[r2SCAN+rVV10] Mg-substituted polar orthorhombic HfO2 with Mg on 3.12% of cation sites and 1.56% of the O sites vacant to compensate it, film orientation (001), biaxial strain +2%, one Hf31MgO63 SQS, switching path: uniform, polar ↔ spacer layer swap (remark: this method missed its lab check; the path passes a structure below both polar states; real films switch at far lower fields): intrinsic switching field from the maximum slope of the energy path, forward = 35.1 MV/cm, homogeneous-switching coercive field from the path's steepest slope, backward = 25.0 MV/cm
[r²SCAN] Mo3Si in Pm-3n, Cr3Si-type structure, in shear on (001) along [110], other stresses relaxed: shear modulus G at small strain = 119 GPa